First-principles data

[hybrid DFT (HSE06)] In7As4Sb3 (space group R3), substitutional tin on the arsenic site (site 2 of 2), 1 out of 8: calculated energy of the lowest unoccupied state relative to the highest occupied state = 0.000 eV
[WC] chalcopyrite Ga0.5Al0.5As(110) surface, t_film = 10.0 Å: IP = 5.15 eV
[DFT (LDA)] MgCa5Te4S2 (space group C2/m): calculated electronic band gap = 1.61 eV
[DFT-PBEsol] Ba2Cu3O5 (space group Immm), (010) surface, 5.9 Å film: DOS near EF (about ±0.2 eV) = 0.518 states/eV per atom
[hybrid DFT (HSE06)] ordered InAs0.5Sb0.5 (space group P1), substitutional germanium on the antimony site (site 1 of 2), 1 out of 8: substitution energy E_sub = 1.19 eV
[DFT (r2SCAN)] Pd4Sr2As3 (space group I-4m2): lattice parameter a = 4.325 angstrom, unit-cell edge length c = 20.04 angstrom
[SevenNet-l3i5 (machine-learned potential)] Pb4Sn4S7Se (space group Pm), neutral S vacancy (site 7 of 7), 32-atom cell, from the pure elements: formation energy = 1.73 eV
[HISS] Ga5PAs3Sb (space group R3m): calculated smallest valence-to-conduction band gap at the same k-point = 0.764 eV, orientationally averaged effective hole mass (harmonic average) = 0.193 m_e
[MACE-MPA-0 (machine-learned potential)] palmierite-type Nb2Ba3O8, substitutional antimony on the niobium site, 1 out of 4: substitution energy E_sub = 4.72 eV
[DFT (r2SCAN)] ScLa2Ge2(100) surface (space group P4/mbm), t_film = 11.2 Å: DOS near EF (about ±0.2 eV) = 0.842 states/eV per atom
[DFT (r2SCAN)] Fe2Si(10-10) surface (space group P-62m), t_film = 11.1 Å: DOS near EF (about ±0.2 eV) = 0.519 states/eV per atom, spin polarization near the Fermi level = -43.44 %, maximum local spin moment = 2.762 Bohr magnetons
[N12] IrTi2Si2(100) surface (space group P4/mbm), t_film = 12.2 Å: surface energy γ = 2.72 J m-2